DFT results

A (001) slab of TiNb$_4$C$_4$ in I4/m (6.7 Å film) was studied in HSE06 (remark: doubtful: it includes the strain energy of another functional's geometry), where its surface energy σ equals 1.84 J/m2.